Simulation summary

| Formula | Symmetry | Functional | Result |
|---|---|---|---|
| Np2Ni3As4 | Pm | r²SCAN | magnetization M 0.02 μB/atom |
| GaAs:Ge ([Ge] = 10^17 cm⁻³, growth temperature 800 °C, anion share 0) | - | r2SCAN | log₁₀ of the hole density in cm⁻³ 17.43; base-10 logarithm of the equilibrium solubility in cm⁻³ 20.21; supersaturation (μ − μ_sat) -1.16 eV |